Calculated properties

Compound	Case	Method	Remark	Distance of the incident particle from the nearest target atom 1.3 fs into the simulation [angstrom]	Distance of the incident particle from the nearest target atom 8.9 fs into the simulation [angstrom]	Distance of the incident particle from the nearest target atom 16.7 fs into the simulation [angstrom]	Distance of the incident particle from the nearest target atom 25.3 fs into the simulation [angstrom]	Distance of the incident particle from the nearest target atom 27.5 fs into the simulation [angstrom]	Distance of the incident particle from the nearest target atom 66.9 fs into the simulation [angstrom]
Cl-modified Si(100) (10.2 Cl nm⁻² added to the bare p(2×2) buckled-dimer reconstruction)	one impact of a neutral 15 eV Ar atom, normal incidence (polar angle 0°), impact parameter 0.1 Å to the highest atom (Cl), 0.10 Å to Cl 1.0 Å above the top and 1.68 Å to Si at the top, slab temperature 0 K, depths below the host's topmost atom, negative above	r²SCAN molecular dynamics	one trajectory, not a mean	3.69	3.04	2.41	1.89	1.84	3.42